- zinc-blende GaSb (F-43m), Ga on Sb's site next to a vacancy of Sb, charge -1, atom: Sb with 4 Ga at 2.65 to 2.68 Å, 4.3 Å from the defect: r2SCAN ΔSCF (remark: such values missed their lab check, which had only other elements; one k-point can split like atoms by about 0.3 eV) ΔBE(Sb 3d) vs. defect-free bulk -0.30 eV, initial-state component of the antimony 3d XPS chemical shift, referenced to the defect-free host -0.29 eV, screening contribution to the Sb 3d binding-energy shift with respect to the pristine crystal -0.01 eV